Calculated properties

Compound & Space group & Theory & Result \\
\hline
magnesium zinc antimonide (MgZn$_3$Sb$_3$) & R$\bar{3}$ & HSE06 hybrid DFT & calculated E$_g$ (with SOC) 0.00 eV \\
Zr$_6$PdAl intermetallic & I4/mmm & r2SCAN meta-GGA & absorptive part of the interband relative permittivity at 3 eV 13; absorptive part of the interband relative permittivity at 5 eV 10 \\
Sr3LaCo2O8 & Cm & r2SCAN+U & heat of formation -2.51 eV/atom \\
Sc$_2$HfIr intermetallic & Cmcm & r2SCAN meta-GGA & bulk modulus K 86 GPa \\
C$_{20}$H$_{28}$CuN$_{10}$O$_8$ & P$\bar{1}$ & HSE06 hybrid DFT & calculated lowest direct bandgap 4.25 eV \\
C7H10N2O2 & P-1 & r2SCAN+rVV10 & bulk modulus K 14 GPa \\
TaNbSi$_2$Sb$_2$ & P4mm & r2SCAN meta-GGA & calculated band-gap energy 0.00 eV \\
lanthanum palladium silicide (LaPdSi$_3$) & P2/m & r2SCAN meta-GGA & electron occupation of the 5d subshell per lanthanum atom 2.3; occupied La 5d band center relative to the Fermi level -2.60 eV; electron occupation of the 4f subshell per lanthanum atom 0.2; occupied La 4f band center relative to the Fermi level -1.96 eV; electron occupation of the 4d subshell per palladium atom 9.2; occupied Pd 4d band center relative to the Fermi level -4.18 eV \\
BaMg$_8$Zn$_4$ intermetallic & I4/mmm & r2SCAN meta-GGA & electron occupation of the 5p subshell per barium atom 6.0; occupied Ba 5p band center relative to the Fermi level -13.52 eV; electron occupation of the 3d subshell per zinc atom 10; occupied Zn 3d band center relative to the Fermi level -7.43 eV \\
yttrium scandium indium nitride (Y$_2$ScInN) & P4/mmm & r2SCAN meta-GGA & L* (CIELAB colour) 77; CIELAB red-green coordinate a* 5; color parameter b* 3; metric chroma C*$_{ab}$ 6 \\
strontium cerium thorium arsenide (Sr$_2$CeThAs$_4$) & P2/m & r2SCAN+rVV10 & electron effective mass along [010] 19 mₑ \\
terbium cobalt boride (Tb$_2$Co$_7$B$_3$) & P6/mmm & r2SCAN meta-GGA & Co–B nearest-neighbor distance 2.05 Å; shortest Co–Co distance 2.42 Å; Tb–Co nearest-neighbor distance 2.87 Å \\
Ir$_2$FeAl intermetallic & Fm$\bar{3}$m & r2SCAN meta-GGA & reflectance at a wavelength of 450 nm 55 %; reflectance at a wavelength of 550 nm 53 %; reflectance at a wavelength of 633 nm 51 %; reflectance at a wavelength of 650 nm 50 % \\
Th$_2$BeSiC & P2$_1$/m & r2SCAN meta-GGA & electron occupation of the 6d subshell per thorium atom 2.6; electron occupation of the 5f subshell per thorium atom 0.5; occupied Th 5f band center relative to the Fermi level -1.98 eV; electron occupation of the 3p subshell per silicon atom 2.9; occupied Si 3p band center relative to the Fermi level -2.30 eV; electron occupation of the 2p subshell per carbon atom 3.1 \\
Sr$_3$Pd$_7$Cu$_2$ intermetallic & R$\bar{3}$m & r2SCAN meta-GGA & width of the hyperbolic frequency range 0.00 eV; mean ε2 over 800–2500 nm (interband only, no Drude term) 29 \\
magnesium platinum silicide (Mg$_2$Pt$_5$Si$_3$) & Cmc2$_1$ & r2SCAN meta-GGA & electron occupation of the 5d subshell per platinum atom 9.1; occupied Pt 5d band center relative to the Fermi level -4.23 eV; electron occupation of the 3p subshell per silicon atom 3.0; occupied Si 3p band center relative to the Fermi level -4.96 eV \\